Relaxed structures from a DFT study of these cases:
- a Si dangling bond (backed by two C and one N) with B in place of the Si near the interface of nitrided SiO2 on 4H-SiC(11-20)
- a Si dangling bond (backed by two C and one N) near the interface of nitrided SiO2 on 4H-SiC(11-20)

They can include metastable forms and reference structures, such as a clean host or a free molecule. Learned potentials proposed many of the starting structures, and made any amorphous part.

A periodic cell (BC68H3N12O60Si106, charge -1, net moment 1 μB), relaxed in r2SCAN:
250
Lattice="10.6618 0 0 0 10.0772 0 0.2082 1.0451 27.3764" pbc="T T T"
Si 2.636 0.173 0.604
C 2.723 2.134 0.564
Si 0.947 2.884 0.64
Si 8.015 0.404 0.731
Si 9.95 5.389 0.681
Si 6.198 7.818 0.715
C 6.303 9.692 0.703
Si 6.266 2.856 0.786
Si 4.587 5.29 0.782
Si 0.936 7.844 0.774
N 1.005 9.608 0.849
N 7.852 2.155 0.906
N 0.877 4.647 0.85
N 6.212 4.609 0.896
N 4.622 7.042 0.906
N 10.009 7.14 0.896
C 0.041 2.131 2.131
C 8.934 4.671 2.12
C 3.619 9.662 2.129
Si 0.076 0.242 2.175
Si 5.376 0.266 2.205
C 5.347 2.15 2.245
Si 3.582 2.748 2.208
Si 8.91 2.78 2.178
C 3.582 4.645 2.22
Si 1.818 5.276 2.207
Si 7.164 5.287 2.201
C 1.874 7.157 2.22
C 7.205 7.174 2.152
Si 3.646 7.756 2.213
Si 8.98 7.802 2.184
C 8.962 9.704 2.157
Si 2.719 0.222 3.718
Si 8.069 0.252 3.741
C 2.693 2.122 3.728
C 8.064 2.155 3.749
Si 0.918 2.756 3.727
C 0.934 4.649 3.747
Si 9.821 5.286 3.73
C 9.83 7.188 3.748
Si 6.298 7.802 3.739
C 0.938 9.69 3.74
C 6.286 9.695 3.73
Si 6.271 2.77 3.769
C 6.285 4.664 3.758
Si 4.494 5.277 3.768
C 4.517 7.179 3.767
Si 0.957 7.797 3.759
Si 0.06 0.243 5.289
Si 5.394 0.243 5.281
C 0.05 2.137 5.274
C 5.381 2.138 5.29
Si 3.6 2.754 5.284
Si 8.938 2.765 5.295
C 3.604 4.645 5.29
C 8.938 4.655 5.27
Si 1.826 5.276 5.291
Si 7.164 5.286 5.296
C 1.841 7.174 5.287
C 7.175 7.181 5.277
Si 3.62 7.8 5.298
Si 8.95 7.804 5.292
C 3.614 9.689 5.266
C 8.945 9.693 5.279
C 2.717 2.137 6.822
C 8.049 2.142 6.827
Si 0.939 2.761 6.824
Si 6.271 2.764 6.834
C 0.941 4.649 6.821
C 6.274 4.654 6.826
Si 4.496 5.28 6.833
Si 9.829 5.283 6.822
C 4.504 7.177 6.83
C 9.835 7.178 6.82
Si 0.95 7.801 6.829
Si 6.281 7.803 6.822
C 0.947 9.69 6.827
C 6.277 9.691 6.815
Si 2.722 10.321 6.824
Si 8.055 10.325 6.829
C 7.171 7.178 8.349
C 5.383 2.141 8.359
C 10.716 2.137 8.355
Si 3.608 2.762 8.376
Si 8.936 2.76 8.381
C 3.606 4.652 8.361
C 8.939 4.651 8.351
Si 1.83 5.281 8.364
Si 7.165 5.284 8.368
C 1.841 7.176 8.353
Si 3.615 7.802 8.373
Si 8.948 7.803 8.364
C 3.61 9.692 8.361
C 8.943 9.692 8.362
Si 5.389 10.325 8.361
Si 10.72 10.322 8.38
C 2.716 2.14 9.915
C 8.049 2.143 9.915
Si 0.933 2.757 9.909
Si 6.275 2.763 9.907
C 0.939 4.649 9.892
C 6.27 4.653 9.895
Si 4.499 5.281 9.903
Si 9.819 5.28 9.9
C 4.509 7.182 9.906
C 9.841 7.176 9.886
Si 0.955 7.8 9.897
Si 6.287 7.805 9.894
C 0.947 9.684 9.921
C 6.278 9.692 9.884
Si 2.721 10.321 9.918
Si 8.058 10.33 9.915
C 5.39 2.147 11.438
C 10.71 2.124 11.419
C 3.619 4.66 11.434
C 8.916 4.654 11.419
Si 1.834 5.276 11.43
Si 7.154 5.286 11.435
C 1.85 7.185 11.417
C 7.176 7.184 11.416
Si 8.968 7.8 11.435
Si 5.399 10.326 11.425
Si 3.59 2.766 11.473
Si 8.939 2.766 11.512
Si 3.628 7.806 11.456
C 3.607 9.702 11.462
C 8.938 9.693 11.451
Si 10.714 10.317 11.481
C 9.889 7.153 12.949
C 2.637 2.154 13.045
Si 0.821 2.746 13.015
Si 6.283 2.767 13.002
C 0.944 4.641 12.958
C 6.263 4.654 13.007
Si 9.837 5.228 12.954
Si 4.486 5.288 12.999
C 4.552 7.173 13.019
Si 0.981 7.796 12.982
Si 6.326 7.788 12.986
C 6.295 9.692 12.959
Si 8.075 10.32 13.036
Si 2.683 10.351 13.013
C 8.052 2.145 13.088
C 0.93 9.692 13.091
B 9.184 2.913 14.005
N 2.007 7.108 14.248
N 10.448 2.047 14.286
N 5.214 2.144 14.262
N 3.495 4.628 14.314
N 7.329 7.098 14.27
Si 7.272 5.317 14.45
Si 1.878 5.366 14.397
Si 8.94 7.778 14.43
N 8.988 9.552 14.366
Si 5.338 10.462 14.366
Si 3.63 2.874 14.459
C 8.994 4.528 14.502
Si 3.58 7.825 14.477
C 3.641 9.69 14.482
Si 10.53 10.388 14.559
H 3.132 10.043 15.389
O 6.328 10.111 15.588
O 0.925 5.102 15.714
O 9.623 7.003 15.721
O 6.456 4.909 15.798
Si 9.961 5.377 15.861
O 4.177 7.333 15.913
O 3.131 2.523 15.996
O 0.413 9.942 16.08
O 4.152 4.683 17.136
Si 5.741 5.043 17.212
Si 6.396 10.013 17.162
Si 3.332 3.32 17.404
O 9.551 4.972 17.39
Si 4.645 7.593 17.429
O 7.779 9.332 17.582
O 5.149 9.114 17.654
Si 0.522 9.981 17.702
O 6.432 1.407 17.783
O 5.844 6.558 17.761
O 1.907 3.576 18.099
O 0.385 1.441 18.161
O 1.949 9.431 18.247
O 6.402 4.001 18.254
O 4.222 2.491 18.495
O 3.437 7.336 18.477
O 10.083 9.142 18.575
Si 5.829 2.563 18.704
Si 0.954 2.66 19.027
Si 9.875 5.001 18.962
Si 8.528 9.275 19.002
O 0.423 6.044 19.29
Si 2.735 8.513 19.327
O 10.342 3.541 19.487
O 7.883 8.018 19.79
O 8.615 5.48 19.883
O 8.264 10.579 19.945
O 3.913 9.338 20.068
O 6.297 2.325 20.222
O 1.836 2.148 20.283
O 1.774 7.908 20.488
Si 0.652 6.78 20.715
Si 8.428 6.848 20.747
Si 7.201 1.199 20.953
O 9.893 7.386 21.222
Si 4.555 9.777 21.475
O 6.141 10.141 21.453
Si 2.359 1.831 21.758
O 3.751 1.035 21.881
O 1.034 5.704 21.878
O 7.461 6.61 22.016
O 8.05 1.956 22.116
O 1.175 0.977 22.478
O 4.307 8.571 22.527
O 2.652 3.168 22.631
O 9.679 4.115 22.64
O 7 4.21 22.94
Si 8.326 3.27 23.03
Si 0.181 5.157 23.146
Si 6.843 5.791 23.283
O 5.308 6.302 23.555
Si 4.943 7.88 23.837
O 10.182 6.37 23.96
O 6.396 8.531 24.053
Si 1.025 10.846 24.074
Si 2.314 3.397 24.196
O 1.202 4.55 24.235
O 10.137 10.715 24.442
O 1.917 9.593 24.524
O 8.589 2.784 24.561
O 7.697 5.983 24.657
O 1.644 2.066 24.825
O 8.887 8.26 25.044
O 7.561 10.523 25.011
O 3.599 3.752 25.092
Si 9.104 6.66 25.108
O 4.011 8.224 25.13
Si 8.896 1.333 25.194
Si 7.432 8.934 25.197
Si 2.856 9.175 25.772
Si 4.043 3.997 26.624
O 9.544 6.127 26.572
O 6.905 8.402 26.621
O 3.398 10.494 26.614
O 9.168 1.319 26.779
O 5.596 3.479 26.829
H 0.416 3.62 26.778
O 4.113 5.626 26.845
O 1.89 8.371 26.793
H 5.971 11.085 27.19

A periodic cell (BC68H3N12O60Si106, charge +1, net moment 1 μB), relaxed in r2SCAN:
250
Lattice="10.6618 0 0 0 10.0772 0 0.2082 1.0451 27.3764" pbc="T T T"
Si 2.633 0.177 0.586
C 2.721 2.137 0.559
Si 0.946 2.887 0.626
Si 8.014 0.408 0.715
Si 9.947 5.394 0.663
Si 6.195 7.823 0.699
C 6.3 9.697 0.697
Si 6.264 2.862 0.774
N 0.872 4.649 0.85
Si 4.584 5.295 0.769
Si 0.933 7.848 0.76
N 7.848 2.158 0.909
N 6.207 4.614 0.896
N 4.622 7.046 0.907
N 10.008 7.143 0.896
N 1.004 9.611 0.85
C 0.038 2.135 2.131
C 8.932 4.676 2.118
C 7.201 7.18 2.149
C 3.615 9.667 2.127
Si 0.072 0.247 2.162
Si 5.373 0.272 2.191
C 5.344 2.155 2.244
Si 3.577 2.752 2.194
Si 8.908 2.786 2.168
C 3.579 4.65 2.217
Si 1.814 5.281 2.194
Si 7.161 5.294 2.189
C 1.87 7.162 2.218
Si 3.642 7.761 2.2
Si 8.977 7.807 2.171
C 8.959 9.708 2.154
Si 2.717 0.227 3.704
Si 8.067 0.257 3.726
C 2.691 2.126 3.727
C 8.061 2.159 3.749
Si 0.912 2.76 3.715
C 0.931 4.652 3.746
Si 9.815 5.291 3.715
C 9.826 7.191 3.747
Si 0.955 7.802 3.748
Si 6.296 7.807 3.724
C 0.935 9.694 3.74
C 6.282 9.699 3.727
Si 6.265 2.776 3.758
C 6.282 4.669 3.757
Si 4.487 5.283 3.755
C 4.513 7.183 3.766
Si 0.059 0.248 5.279
Si 5.393 0.248 5.269
C 0.047 2.141 5.276
C 5.379 2.143 5.29
Si 3.592 2.759 5.273
Si 8.931 2.771 5.286
C 3.602 4.649 5.29
C 8.937 4.659 5.271
Si 1.818 5.281 5.28
Si 7.156 5.292 5.285
C 1.837 7.178 5.289
C 7.171 7.185 5.275
Si 3.618 7.805 5.287
Si 8.948 7.809 5.281
C 3.61 9.694 5.267
C 8.94 9.697 5.278
C 2.714 2.141 6.824
C 8.046 2.145 6.832
Si 0.931 2.766 6.817
Si 6.262 2.77 6.826
C 0.94 4.653 6.823
C 6.273 4.657 6.827
Si 4.488 5.285 6.825
Si 9.821 5.289 6.813
C 4.5 7.18 6.832
C 9.831 7.182 6.823
Si 0.95 7.806 6.823
Si 6.28 7.809 6.814
C 0.942 9.693 6.83
C 6.273 9.695 6.816
Si 2.721 10.325 6.816
Si 8.054 10.328 6.82
C 5.379 2.144 8.362
C 10.713 2.141 8.362
Si 3.597 2.768 8.372
Si 8.93 2.766 8.373
C 3.606 4.656 8.364
C 8.937 4.654 8.356
Si 1.823 5.287 8.361
Si 7.156 5.289 8.362
C 1.836 7.181 8.359
C 7.167 7.181 8.351
Si 3.615 7.808 8.372
Si 8.947 7.807 8.361
C 3.606 9.696 8.366
C 8.94 9.694 8.365
Si 5.387 10.328 8.357
Si 10.72 10.326 8.378
C 2.715 2.144 9.922
C 8.038 2.138 9.919
Si 0.931 2.764 9.909
Si 6.256 2.769 9.904
C 0.94 4.654 9.896
C 6.272 4.657 9.899
Si 4.492 5.289 9.903
Si 9.819 5.285 9.898
C 4.506 7.185 9.912
C 9.837 7.179 9.894
Si 0.956 7.806 9.904
Si 6.285 7.808 9.895
C 0.944 9.694 9.929
C 6.274 9.694 9.889
Si 2.724 10.326 9.922
Si 8.054 10.321 9.915
C 10.706 2.141 11.44
C 5.391 2.151 11.443
C 8.924 4.645 11.433
C 3.619 4.665 11.438
Si 1.833 5.283 11.431
Si 7.147 5.289 11.442
C 1.847 7.19 11.427
C 7.176 7.185 11.42
Si 8.963 7.804 11.44
Si 5.399 10.329 11.432
Si 3.589 2.772 11.478
Si 8.923 2.754 11.461
Si 3.631 7.811 11.465
C 3.605 9.707 11.471
C 8.939 9.699 11.456
Si 10.716 10.32 11.489
Si 0.873 2.75 13.021
Si 6.268 2.779 13.011
C 0.939 4.642 12.963
C 6.26 4.658 13.009
Si 4.482 5.296 13.005
Si 9.846 5.268 12.951
C 4.553 7.179 13.023
C 9.886 7.16 12.964
Si 0.987 7.802 13
Si 6.326 7.79 12.995
C 6.299 9.7 12.965
Si 2.691 10.348 13.03
Si 8.078 10.309 13.048
C 2.648 2.154 13.062
C 8.067 2.163 13.119
C 0.926 9.704 13.097
B 9.124 2.869 14.116
N 5.219 2.145 14.265
N 10.404 2.087 14.277
N 3.495 4.631 14.311
N 2.01 7.109 14.254
N 7.332 7.09 14.27
Si 1.886 5.369 14.415
N 8.991 9.548 14.37
Si 5.343 10.46 14.388
Si 3.642 2.881 14.489
C 9.003 4.491 14.491
Si 7.262 5.312 14.457
Si 3.589 7.826 14.497
Si 8.933 7.772 14.458
C 3.643 9.692 14.494
Si 10.527 10.387 14.569
H 3.14 10.041 15.407
O 6.35 10.114 15.586
O 0.931 5.087 15.716
O 9.617 6.971 15.722
O 6.489 4.898 15.811
Si 9.974 5.352 15.89
O 4.195 7.323 15.91
O 3.134 2.527 16.007
O 0.42 9.982 16.068
O 4.171 4.676 17.118
Si 5.756 5.039 17.231
Si 6.406 10.016 17.172
Si 3.342 3.325 17.429
O 9.541 4.937 17.391
Si 4.654 7.592 17.439
O 5.15 9.118 17.633
O 7.789 9.335 17.576
Si 0.534 9.994 17.712
O 6.431 1.419 17.765
O 5.86 6.56 17.753
O 0.402 1.457 18.143
O 1.912 3.589 18.102
O 1.962 9.426 18.221
O 6.415 3.998 18.265
O 4.232 2.495 18.506
O 3.438 7.331 18.465
O 10.088 9.147 18.552
Si 5.84 2.559 18.721
Si 0.963 2.665 19.038
Si 9.865 4.99 18.978
Si 8.535 9.271 19.004
O 0.408 6.042 19.275
Si 2.737 8.51 19.323
O 10.342 3.532 19.491
O 7.886 8.006 19.769
O 8.6 5.471 19.877
O 8.272 10.573 19.942
O 3.92 9.326 20.058
O 6.311 2.311 20.228
O 1.849 2.137 20.276
O 1.763 7.907 20.468
Si 0.645 6.776 20.707
Si 8.419 6.843 20.746
Si 7.211 1.183 20.965
O 9.885 7.381 21.211
O 6.149 10.121 21.445
Si 4.56 9.765 21.472
Si 2.369 1.822 21.756
O 3.761 1.026 21.869
O 1.029 5.697 21.862
O 7.451 6.608 22.01
O 8.057 1.941 22.125
O 1.181 0.971 22.471
O 4.303 8.561 22.523
O 2.66 3.163 22.622
O 9.679 4.109 22.632
O 7 4.203 22.933
Si 8.327 3.266 23.028
Si 0.181 5.151 23.136
Si 6.838 5.782 23.277
O 5.306 6.295 23.558
Si 4.943 7.872 23.831
O 10.185 6.366 23.952
O 6.394 8.529 24.049
Si 1.026 10.844 24.066
Si 2.314 3.393 24.183
O 1.204 4.547 24.225
O 10.139 10.711 24.441
O 1.915 9.589 24.523
O 8.591 2.786 24.564
O 7.696 5.977 24.651
O 1.648 2.062 24.82
O 8.889 8.256 25.044
O 7.562 10.522 25.023
O 3.597 3.75 25.085
Si 9.102 6.656 25.091
O 4.016 8.22 25.132
Si 8.899 1.332 25.186
Si 7.434 8.931 25.187
Si 2.858 9.171 25.76
Si 4.042 4 26.608
O 9.54 6.126 26.566
O 6.909 8.398 26.619
O 3.398 10.49 26.615
O 9.174 1.325 26.778
O 5.593 3.48 26.829
H 0.406 3.619 26.773
O 4.107 5.628 26.843
O 1.896 8.37 26.795
H 5.971 11.088 27.18

A periodic cell (BC68H3N12O60Si106, charge +2), relaxed in r2SCAN:
250
Lattice="10.6618 0 0 0 10.0772 0 0.2082 1.0451 27.3764" pbc="T T T"
Si 2.623 0.181 0.574
C 2.709 2.142 0.554
Si 0.933 2.889 0.615
Si 8.005 0.413 0.706
Si 9.932 5.402 0.651
Si 6.185 7.83 0.69
C 6.288 9.704 0.693
Si 6.252 2.868 0.764
Si 4.57 5.304 0.759
Si 0.923 7.853 0.75
N 7.834 2.164 0.909
N 6.192 4.619 0.896
N 0.856 4.652 0.851
N 4.612 7.052 0.907
N 9.998 7.149 0.895
N 0.995 9.615 0.85
C 0.026 2.14 2.129
C 8.921 4.681 2.115
C 7.189 7.186 2.148
C 3.603 9.672 2.125
Si 0.063 0.251 2.157
Si 5.363 0.277 2.185
C 5.333 2.16 2.242
Si 3.563 2.756 2.183
Si 8.895 2.792 2.161
C 3.568 4.654 2.215
Si 1.802 5.288 2.186
Si 7.149 5.302 2.181
C 1.858 7.166 2.216
Si 3.632 7.768 2.194
Si 8.967 7.814 2.165
C 8.948 9.714 2.153
Si 2.711 0.23 3.701
Si 8.06 0.261 3.723
C 2.683 2.129 3.724
C 8.051 2.163 3.749
Si 0.9 2.764 3.708
C 0.922 4.654 3.745
Si 4.475 5.288 3.748
Si 9.803 5.298 3.707
C 9.817 7.195 3.745
Si 0.947 7.807 3.746
Si 6.288 7.813 3.721
C 0.926 9.698 3.74
C 6.272 9.703 3.725
Si 6.252 2.781 3.752
C 6.274 4.673 3.755
C 4.504 7.186 3.764
Si 0.055 0.251 5.28
Si 5.388 0.252 5.269
C 0.042 2.143 5.276
C 5.372 2.145 5.291
Si 3.583 2.762 5.268
Si 8.922 2.775 5.282
C 3.596 4.651 5.289
C 8.932 4.662 5.27
Si 1.81 5.285 5.276
Si 7.148 5.298 5.28
C 1.831 7.18 5.287
C 7.164 7.188 5.273
Si 3.614 7.809 5.288
Si 8.943 7.814 5.282
C 3.603 9.696 5.266
C 8.934 9.7 5.277
C 2.711 2.142 6.826
C 8.043 2.146 6.834
Si 0.927 2.768 6.815
Si 6.257 2.772 6.823
C 0.938 4.655 6.824
C 6.271 4.659 6.826
Si 4.483 5.288 6.822
Si 9.817 5.291 6.81
C 4.497 7.182 6.831
C 9.828 7.183 6.822
Si 0.947 7.809 6.827
Si 6.278 7.812 6.817
C 0.939 9.695 6.831
C 6.269 9.697 6.815
Si 2.72 10.327 6.82
Si 8.052 10.331 6.823
C 5.38 2.144 8.363
C 10.714 2.142 8.365
Si 3.597 2.769 8.371
Si 8.93 2.768 8.373
C 3.608 4.656 8.364
C 8.939 4.654 8.357
Si 1.823 5.287 8.36
Si 7.155 5.29 8.36
C 1.837 7.181 8.359
C 7.167 7.181 8.35
Si 3.616 7.81 8.378
Si 8.947 7.809 8.366
C 3.606 9.697 8.367
C 8.941 9.694 8.365
Si 5.388 10.33 8.362
Si 10.722 10.327 8.384
C 2.721 2.143 9.925
C 8.043 2.137 9.921
Si 0.935 2.764 9.91
Si 6.26 2.769 9.905
C 0.946 4.653 9.897
C 6.277 4.656 9.899
Si 4.495 5.288 9.903
Si 9.823 5.283 9.898
C 4.509 7.184 9.913
C 9.842 7.178 9.893
Si 0.96 7.807 9.912
Si 6.29 7.808 9.901
C 0.949 9.694 9.93
C 6.278 9.693 9.889
Si 2.729 10.326 9.929
Si 8.058 10.323 9.921
C 5.399 2.15 11.445
C 10.716 2.139 11.443
C 8.934 4.644 11.434
C 3.628 4.663 11.439
Si 1.84 5.28 11.434
Si 7.154 5.285 11.444
C 1.854 7.187 11.429
C 7.184 7.181 11.421
Si 8.97 7.803 11.448
Si 5.406 10.329 11.439
Si 3.596 2.771 11.482
Si 8.93 2.752 11.464
Si 3.64 7.81 11.475
C 3.612 9.705 11.474
C 8.948 9.696 11.456
Si 10.725 10.321 11.498
Si 0.885 2.748 13.026
Si 6.277 2.777 13.015
C 0.95 4.64 12.967
C 6.271 4.656 13.01
Si 4.492 5.293 13.01
Si 9.854 5.263 12.956
C 4.562 7.177 13.026
C 9.896 7.157 12.964
Si 0.998 7.802 13.011
Si 6.336 7.789 13.003
C 6.309 9.696 12.965
Si 2.703 10.348 13.04
C 2.661 2.154 13.064
C 8.079 2.162 13.119
C 0.936 9.702 13.1
Si 8.085 10.31 13.056
B 9.137 2.868 14.12
N 5.23 2.142 14.264
N 10.416 2.085 14.278
N 3.506 4.629 14.312
N 2.024 7.107 14.254
N 7.346 7.086 14.269
Si 1.899 5.366 14.422
N 9.007 9.543 14.365
Si 5.356 10.459 14.398
Si 3.654 2.879 14.499
C 9.015 4.488 14.494
Si 7.271 5.306 14.465
Si 3.602 7.824 14.509
Si 8.943 7.768 14.471
C 3.655 9.691 14.5
Si 10.542 10.387 14.583
H 3.158 10.039 15.417
O 6.372 10.106 15.584
O 0.942 5.085 15.718
O 9.633 6.967 15.724
O 6.494 4.895 15.812
Si 9.986 5.346 15.902
O 4.209 7.316 15.913
O 3.144 2.523 16.009
O 0.429 9.972 16.071
O 4.179 4.671 17.115
Si 5.763 5.034 17.239
Si 6.42 10.014 17.176
Si 3.349 3.322 17.438
O 9.545 4.93 17.395
Si 4.665 7.589 17.448
O 5.161 9.116 17.625
O 7.805 9.335 17.574
Si 0.543 9.989 17.723
O 6.435 1.421 17.755
O 5.872 6.556 17.753
O 0.406 1.456 18.134
O 1.915 3.585 18.099
O 1.972 9.422 18.22
O 6.425 3.992 18.266
O 4.24 2.492 18.511
O 3.446 7.328 18.465
O 10.097 9.141 18.557
Si 5.848 2.554 18.724
Si 0.966 2.66 19.037
Si 9.867 4.984 18.987
Si 8.543 9.265 19.01
O 0.409 6.039 19.276
Si 2.743 8.506 19.327
O 10.345 3.525 19.492
O 7.887 7.998 19.763
O 8.599 5.465 19.88
O 8.277 10.566 19.946
O 3.928 9.323 20.057
O 6.319 2.302 20.228
O 1.854 2.125 20.268
O 1.765 7.905 20.466
Si 0.646 6.775 20.708
Si 8.418 6.839 20.746
Si 7.216 1.175 20.97
O 9.884 7.378 21.21
O 6.152 10.115 21.45
Si 4.563 9.763 21.473
Si 2.37 1.816 21.75
O 3.761 1.023 21.87
O 1.029 5.696 21.863
O 7.447 6.607 22.009
O 8.06 1.935 22.131
O 1.178 0.968 22.466
O 4.297 8.56 22.524
O 2.653 3.16 22.614
O 9.674 4.11 22.63
O 6.995 4.199 22.931
Si 8.323 3.266 23.026
Si 0.177 5.15 23.133
Si 6.832 5.778 23.271
O 5.301 6.292 23.559
Si 4.938 7.869 23.828
O 10.185 6.366 23.952
O 6.387 8.53 24.05
Si 1.02 10.842 24.059
Si 2.306 3.389 24.172
O 1.196 4.542 24.226
O 10.135 10.71 24.442
O 1.905 9.584 24.521
O 8.586 2.789 24.565
O 7.688 5.976 24.648
O 1.647 2.057 24.817
O 8.885 8.256 25.046
O 7.557 10.523 25.033
O 3.589 3.751 25.077
Si 9.094 6.655 25.08
O 4.013 8.217 25.134
Si 8.895 1.335 25.18
Si 7.43 8.931 25.182
Si 2.853 9.167 25.75
Si 4.03 4.006 26.594
O 9.526 6.126 26.563
O 6.904 8.398 26.619
O 3.39 10.488 26.614
O 9.171 1.334 26.778
O 5.579 3.485 26.826
H 0.387 3.622 26.767
O 4.091 5.633 26.841
O 1.893 8.37 26.796
H 5.964 11.092 27.173
